Rb4Mg3F10 in #139 by r2SCAN -> density 4.06 g/cm³, cohesive energy 4.46 eV/atom
Sr3LaAl3TaO12 in Amm2 by r2SCAN -> density 6.19 g/cm³, energy above competing phases 55 meV/atom, cohesive energy 6.38 eV/atom, states at Fermi level 0.26 per eV per atom
NiGeSb in #61 by r2SCAN+rVV10 -> density 7.94 g/cm³, energy above competing phases 36 meV/atom, cohesive energy 4.08 eV/atom, states at Fermi level 0.18 per eV per atom
ZrTiTe3 in #163 by r2SCAN+rVV10 -> density 6.52 g/cm³, energy above competing phases 3 meV/atom, cohesive energy 4.67 eV/atom, states at Fermi level 0.37 per eV per atom
TiMoAs2 in #26 by r2SCAN -> density 7.30 g/cm³, energy above competing phases 25 meV/atom, cohesive energy 4.67 eV/atom, states at Fermi level 0.36 per eV per atom
Na2MgCl4 in Pbam by r2SCAN+rVV10 -> density 2.32 g/cm³, energy above competing phases 5 meV/atom, cohesive energy 3.51 eV/atom
Y2RhGa in #225 by r2SCAN -> density 6.79 g/cm³, energy above competing phases 97 meV/atom, cohesive energy 4.85 eV/atom, states at Fermi level 0.49 per eV per atom
titanium trisulphide in #11, NM calculation by r2SCAN+rVV10 -> density 3.22 g/cm³, cohesive energy 4.70 eV/atom; vs experiment: TiS3 (P21/m): density = 3.25 g/cm³ (x-ray)
GdSiBr in #164 by r2SCAN+rVV10 -> density 5.89 g/cm³, energy above competing phases -9 meV/atom, cohesive energy 4.90 eV/atom, states at Fermi level 0.23 per eV per atom
Hg7Cd24TcTe32 in #215 by r2SCAN+rVV10 -> density 6.21 g/cm³, energy above competing phases 40 meV/atom, cohesive energy 2.33 eV/atom, states at Fermi level 0.00 per eV per atom
ordered Sn0.125Ge0.875 in #215 by BEEF-vdW -> density 5.01 g/cm³, energy above competing phases 30 meV/atom, states at Fermi level 0.05 per eV per atom
PbSe3 in P21/m by r2SCAN+rVV10 -> density 6.25 g/cm³, energy above competing phases 93 meV/atom, cohesive energy 3.04 eV/atom